We ran HSE06 ΔSCF on r²SCAN+rVV10 geometries on an O atom (in C2H5O2; bonded to H and C; donating an H bond to O) of reacted acetic acid (turned into C2H5O2 (with H from the slab, on Si)) on low (α) cristobalite SiO2(101) with 4.9 Si-H per nm² (adsorption density 0.61 nm⁻²) (remark: its lab check passed, but had no case like this; other products may be lower) and found that its core-level O 1s binding energy (from the vacuum level of the adsorbate-free surface, calibrated to one measured line) is 538.36 eV and its core-level O 1s binding-energy shift (relative to the substrate's own line) is 0.73 eV. When a surface O atom (bonded to 2 Hf, and to Ta of the adsorbate; 0.1 Å above the adsorbate-free surface's top heavy atom) beside reacted Ta(NMe2)5 (split into C8H24N4Ta (on Hf and O) and C2H6N (on Hf)) on bare monoclinic HfO2(001) (coverage 0.95 per nm²) is calculated with r²SCAN ΔSCF on r²SCAN+rVV10 geometries (remark: its lab check passed, but had no case like this; the surface is metastable, as it has a lower form; includes a rearrangement of the slab; other products may be lower), the core-level O 1s binding energy (from the vacuum level of the adsorbate-free surface, calibrated to one measured line) is 536.06 eV, the core-level O 1s binding-energy shift (relative to the substrate's own line) is 0.01 eV, the initial-state part of the O 1s shift (relative to the substrate's own line) is 0.13 eV and the final-state (screening) part of the O 1s shift (relative to the substrate's own line) is -0.12 eV. When a surface O atom (bonded to H and 2 Zr; donating an H bond to S; 0.1 Å above the adsorbate-free surface's top heavy atom) beside reacted MeSH (split into CH3S (on Zr) and H (on O)) on pristine monoclinic ZrO2(-111) (adsorption density 0.75 nm⁻²) is calculated with HSE06 ΔSCF on r²SCAN+rVV10 geometries (remark: its lab check passed, but had no case like this; other products may be lower), the core-level O 1s binding energy (from the vacuum level of the adsorbate-free surface, calibrated to one measured line) is 536.51 eV and the core-level O 1s binding-energy shift (relative to the substrate's own line) is 1.33 eV. When a surface O atom (bonded to 2 H and Zn; donating 2 H bonds to O; 0.6 Å above the adsorbate-free surface's top heavy atom) beside intact adsorbed HfCl4 on hydroxylated wurtzite ZnO(0001) (5.6 bridging OH/nm²) (adsorption density 0.92 nm⁻²) is calculated with HSE06 ΔSCF on r²SCAN+rVV10 geometries (remark: its lab check passed, but had no case like this; the slab has an unscreened polarization field; the slab's own field lowers the top's lines by roughly 0.2 eV against the substrate's; a bond of the surface opens), the core-level O 1s binding energy (from the vacuum level of the adsorbate-free surface, calibrated to one measured line) is 535.80 eV and the core-level O 1s binding-energy shift (relative to the substrate's own line) is 2.69 eV. When an O atom (bonded to Mo) of intact adsorbed MoOCl4 on bare anatase TiO2(101) (coverage 0.86 per nm²) is calculated with r²SCAN ΔSCF on r²SCAN+rVV10 geometries (remark: its lab check passed, but had no case like this; partly dissociated, with a bond stretched by over 18%; at best metastable, as a reacted form is lower), the core-level O 1s binding energy (from the vacuum level of the adsorbate-free surface, calibrated to one measured line) is 537.18 eV, the core-level O 1s binding-energy shift (relative to the substrate's own line) is 1.60 eV, the initial-state part of the O 1s shift (relative to the substrate's own line) is 1.69 eV and the final-state (screening) part of the O 1s shift (relative to the substrate's own line) is -0.09 eV. When a surface O atom (bonded to 2 Al, and to Al of the adsorbate; level with the adsorbate-free surface's top heavy atom; one of 2 alike) beside the adsorbed product of the step O-H* + O-AlEt2* → (O)2AlEt* + C2H6 (earlier: AlEt3 monomer binds at O-H and loses Et as C2H6) on hydroxylated α-Al2O3(0001) termination with 15.3 μ-OH/nm² (adsorption density 0.73 nm⁻²) is calculated with PBEsol ΔSCF on r²SCAN+rVV10 geometries (remark: its lab check passed, but had no case like this; the product may have lower forms), the core-level O 1s binding energy (from the vacuum level of the adsorbate-free surface, calibrated to one measured line) is 534.16 eV and the core-level O 1s binding-energy shift (relative to the substrate's own line) is -0.18 eV. We ran HSE06 ΔSCF on r²SCAN+rVV10 geometries on a surface O atom (bonded to Zn and Ga, and to Zr of the adsorbate; 0.5 Å below the adsorbate-free surface's top heavy atom) beside reacted Zr(NEtMe)4 (turned into C12H33N4Zr (with H from the slab, on Ga and O)) on amorphous InGaZnO4 with 6.9 OH groups/nm² (adsorption density 0.43 nm⁻²) (remark: its lab check passed, but had no case like this; one small patch, and a learned potential made the glass; the surface is metastable, as it has a lower form; other products may be lower) and found that its core-level O 1s binding energy (from the vacuum level of the adsorbate-free surface, calibrated to one measured line) is 534.39 eV and its core-level O 1s binding-energy shift (relative to the substrate's own line) is -0.14 eV. When a surface O atom (bonded to O and 4 La; 2.1 Å below the adsorbate-free surface's top heavy atom) beside reacted SF6 (split into F4S (on La) and 2 × F (on La)) on clean hexagonal La2O3(0001) (adsorption density 0.83 nm⁻²) is calculated with r²SCAN ΔSCF on r²SCAN+rVV10 geometries (remark: its lab check passed, but had no case like this; other products may be lower; a little less sure, as it converged slowly), the core-level O 1s binding energy (from the vacuum level of the adsorbate-free surface, calibrated to one measured line) is 536.17 eV.